We ran HSEsol on ZrCa2O4 (010) (Pbam, no. 55) (film 19.6 angstroms in thickness) and found that its calculated smallest direct gap is 4.741 eV.